Calculated properties

Formula & Case & Functional & Remark & net GPC (Mo, 400 °C) [atoms/nm²] & net GPC (Si, 400 °C) [atoms/nm²] \\
\hline
thermal ALD of MoSi2 on Si-terminated tetragonal MoSi2(112) from Mo((CH3)3CN)2(N(CH3)2)2, then SiCl4, then H2 & doses: 10 Pa for 2 s then 100 Pa for 10 s then 100 Pa for 10 s, with 5 s purges & a mean-field microkinetic model on optB88-vdW//rev-vdW-DF2 (worse than guessing on published processes) & this model missed its lab check; growth from the precursor alone may be false; the model has no sink for the precursor's carbon, so any that stays limits growth; saturation is unsure, as dense layers rebuild the surface; no growth of MoSi2, with solid Si3N4 favoured; that may be false, as this functional puts deposition too far uphill & 0.0052 & 0.044 \\